{"formula": "B at the Σ5 (210)[001] symmetric tilt grain boundary in fcc Rh", "case": "interstitial site, solute coverage 3.1 atoms/nm²", "xc": "r2SCAN meta-GGA", "smallest distance between an boron atom and any rhodium atom [Å]": 2.05, "Bader charge of the B solute [e]": 0.24, "expansion normal to the boundary relative to the clean boundary [Å]": 0.17}